O-site N complexed with added H near the boundary between amorphous Al2O3 and the (001) face of bixbyite In2O3 (2.5 Å into the bixbyite In2O3 from interface 1) was studied in r²SCAN (remark: one site in one model; includes a wider rearrangement of the stack; an unsure charge correction; the passivant doesn't stay bonded at the defect; a lower electronic state wasn't relaxed; its depth differs with its charge; not checked against measurements), where its binding energy (positive if bound) relative to interstitial H 7.3 Å into the bixbyite In2O3 (Fermi level at the VBM of bixbyite In2O3) equals 0.60 eV.